Calculated properties

CoVSe4 in Cm by r²SCAN+rVV10 -> elastic constant (C11) 45.0 GPa, elastic constant (C12) 27.5 GPa, elastic constant (C13) 32.5 GPa, elastic constant (C22) 151 GPa, elastic constant (C23) 35.4 GPa, elastic constant (C33) 127 GPa
Ba2In2Al in C2/m by r²SCAN -> field gradient Vzz (Al) 0.68 ×10²¹ V/m², field gradient's asymmetry (Al) 0.76, quadrupole coupling size (Al) 2.41 MHz, highest NQR line (Al) 0.662 MHz
lithium indium phosphate in R-3, No. 148 by r²SCAN -> mean electron effective mass 0.58 electron masses
KPuO2 in R-3m by r²SCAN shifted to the HSE06 gap -> refractive index at 589 nm (across c) 3.08, refractive index at 589 nm (along c) 2.10
RaBPO5 in P3221, No. 154 by r²SCAN with spin–orbit coupling -> r2SCAN gap with the coupling 6.03 eV
Gd2O3 in R-3c by r²SCAN -> mean Bader basin volume (Gd) 15.2 Å³, mean Bader basin volume (O) 15.4 Å³
Mg6NbGa12 in R-3, No. 148 by r²SCAN -> states at the Fermi level 0.43 per eV per atom
ZrTiNi2Cu2Al2 in P-4m2, No. 115 by r²SCAN -> electrons per atom (filled shells, Zr 4d) 3.3, band centre from the Fermi level (filled shells, Zr 4d) -2.64 eV, electrons per atom (filled shells, Ti 3d) 3.0, band centre from the Fermi level (filled shells, Ti 3d) -2.17 eV, electrons per atom (filled shells, Ni 3d) 8.9, band centre from the Fermi level (filled shells, Ni 3d) -2.08 eV
CaTi3O(PO4)3 in P21/m by r²SCAN+U -> mean Bader basin volume (Ca) 12.6 Å³, mean Bader basin volume (Ti) 8.7 Å³, mean Bader basin volume (P) 2.8 Å³, mean Bader basin volume (O) 15.5 Å³
K3NaCe2S6 in C2/m, No. 12 by r²SCAN+rVV10 -> volume 26.5 Å³ per atom
SnTe2S6 in C2/m by HSE -> calculated band gap 1.21 eV
Ta3Ni20B6 in Fm-3m, No. 225 by r²SCAN -> field gradient Vzz (B) 0.28 ×10²¹ V/m², field gradient's asymmetry (B) 0.00, quadrupole coupling size (B) 0.274 MHz, highest NQR line (B) 0.137 MHz
RbCaSbCl6 in P312, No. 149 by r²SCAN shifted to the HSE06 gap with spin–orbit coupling -> refractive index at 589 nm (across c) 1.88, refractive index at 589 nm (along c) 1.85
MgFeV(P2O7)2 in P1 by r²SCAN+U -> energy above hull 30 meV/atom, density 3.09 g/cm³
Tl3Mg2US6 in C2/m, No. 12 by r²SCAN shifted to the HSE06 gap -> calculated onset above band gap 0.61 eV, onset of direct absorption at 10 per μm 3.05 eV, direct absorption at 589 nm 0.00 per μm, efficiency of an ideal solar cell 0.5 μm thick by direct absorption 7.7 %
barium stannate in Pnma, No. 62 by r²SCAN -> formation energy -2.29 eV per atom
CuHg2InS4 in Pmn21, No. 31 by r²SCAN -> mean Bader charge (Cu) 0.56 e, mean Bader charge (Hg) 0.58 e, mean Bader charge (In) 1.32 e, mean Bader charge (S) -0.76 e
ordered Mg0.5Zn0.5S in R3m, No. 160 by r²SCAN -> gap slope with pressure 63.6 meV/GPa, calculated gap slope with log volume -4.31 eV, calculated least direct gap slope with log volume -4.31 eV, hydrostatic bulk modulus 67.8 GPa
Ag2Sn in I4/mmm, No. 139 by r²SCAN -> nearest neighbours (Ag–Sn) 2.89 Å
K3TaCl2F6 in P-3m1 by HSE -> calculated least direct gap 5.32 eV, calculated band gap with spin-orbit coupling 5.18 eV, calculated least direct gap with spin-orbit coupling 5.18 eV
VMn2Rh in P4/mmm, No. 123 by r²SCAN -> states at the Fermi level per eV per atom of its element (V 3d) 0.29, states at the Fermi level per eV per atom of its element (Mn 3d) 0.22, states at the Fermi level per eV per atom of its element (Rh 4d) 0.38
K2SrPbCl6 in P21/c, No. 14 by r²SCAN+rVV10 -> quadrupole coupling size (Sr) 5.67 MHz, highest NQR line (Sr) 0.908 MHz, field gradient Vzz (Pb) -2.85 ×10²¹ V/m², field gradient's asymmetry (Pb) 0.87
Ba2NpRuO6 in Fm-3m, No. 225 by r²SCAN+U -> wavelength (dip in reflectance) 680 nm, reflectance (dip in reflectance) 2 %
Ce3ReN6 in Cmc21, No. 36 by r²SCAN -> plasma frequency 0.27 eV, rms Fermi velocity 0.26 ×10⁵ m/s, resistivity times mean free path 198 ×10⁻¹⁶ Ω m², lowest plasma frequency 0.19 eV, highest plasma frequency 0.36 eV, resistivity times mean free path along best axis 107 ×10⁻¹⁶ Ω m²